With DFT-LDA, we obtain for Rb2KCu3Bi2 (R-3m, rhombohedral) an electron effective mass of 0.20 electron masses.
With r2SCAN meta-GGA, we obtain for ZrTi2GeO8 (Cm) (at 10 GPa) an electron effective mass of 1.10 electron masses.